1. Co3Ni [#194], -2.4% uniaxial strain along [1-100]: DFT (PBEsol) lattice constant a 4.828 angstrom, unit-cell edge length c 3.983 angstrom, mass density 9.561 g/cm3, average nearest-neighbor distance 2.405 angstrom, minimum first-shell coordination distance d_min of Ni 2.412 angstrom, maximum first-shell bond length around nickel 2.478 angstrom
2. Gd2B3C2 [Cmmm], -0.75% uniaxial strain along [001]: DFT (PBEsol) lattice constant a 3.395 angstrom, cell parameter along the b axis 13.65 angstrom, unit-cell edge length c 3.638 angstrom, mass density 7.309 g/cm3, average nearest-neighbor distance 1.775 angstrom, minimum first-shell coordination distance d_min of C 1.441 angstrom
3. AlZnZr2 [#123]: DFT (PBEsol) lattice constant a 3.015 angstrom, unit-cell edge length c 8.039 angstrom, mass density 6.245 g/cm3, average nearest-neighbor distance 2.918 angstrom
4. CFN [#44], at 3 GPa: r2SCAN+D3(BJ) (remark: doubtful) lattice constant a 3.352 angstrom, cell parameter along the b axis 4.518 angstrom
5. B6CNa [#38], +2% biaxial strain in the (001) plane: hybrid DFT (HSE06) lattice constant a 4.829 angstrom, cell parameter along the b axis 9.665 angstrom, unit-cell edge length c 5.659 angstrom, mass density 2.511 g/cm3, average nearest-neighbor distance 1.760 angstrom, minimum first-shell coordination distance d_min of B 1.593 angstrom
6. HgMg4PbSe4Te2 [#8], +3% biaxial strain in the (010) plane: hybrid DFT (HSE06) lattice constant a 7.846 angstrom, cell parameter along the b axis 13.33 angstrom, unit-cell edge length c 7.232 angstrom, mass density 4.726 g/cm3, average nearest-neighbor distance 2.673 angstrom, minimum first-shell coordination distance d_min of Te 2.775 angstrom
7. ordered ZrS1.5Se0.5 [#42], at 12 GPa: r2SCAN+D3(BJ) lattice constant a 5.958 angstrom, cell parameter along the b axis 8.795 angstrom, unit-cell edge length c 7.774 angstrom, mass density 5.830 g/cm3, average nearest-neighbor distance 2.476 angstrom
8. Ba2SrAl2SnO9 [P-3m1], +1.5% biaxial strain in the (0001) plane: DFT (r2SCAN) lattice constant a 5.682 angstrom, unit-cell edge length c 6.781 angstrom, mass density 5.947 g/cm3, average nearest-neighbor distance 2.116 angstrom, minimum first-shell coordination distance d_min of O 1.937 angstrom, maximum first-shell bond length around oxygen 2.077 angstrom
9. O6Pb3W [#225], at 3 GPa: DFT (r2SCAN) lattice constant a 8.540 angstrom, mass density 9.614 g/cm3, average nearest-neighbor distance 2.179 angstrom, average distance from the Pb site to its first coordination shell 2.894 angstrom
10. tetragonal BCr [#141]: DFT (r2SCAN) lattice constant a 2.903 angstrom, unit-cell edge length c 15.60 angstrom, mass density 6.346 g/cm3, average nearest-neighbor distance 1.959 angstrom, minimum first-shell coordination distance d_min of Cr 2.146 angstrom, maximum first-shell bond length around chromium 2.258 angstrom; vs measured: a = 2.94, c = 15.72 Å (MoB type (low-temperature modification)), density = 6200 kg/m³ (tetragonal)
11. Mn2Mo3Ni3Pt2 [#123], +2% biaxial strain in the (110) plane: DFT (PBEsol) lattice constant a 2.675 angstrom, unit-cell edge length c 18.81 angstrom, mass density 11.91 g/cm3, average nearest-neighbor distance 2.586 angstrom, minimum first-shell coordination distance d_min of Mo 2.605 angstrom, maximum first-shell bond length around molybdenum 2.809 angstrom
12. Ba3Ge4 [#71]: DFT (r2SCAN) lattice constant a 4.290 angstrom, cell parameter along the b axis 5.076 angstrom, unit-cell edge length c 19.66 angstrom, mass density 5.450 g/cm3, average nearest-neighbor distance 2.955 angstrom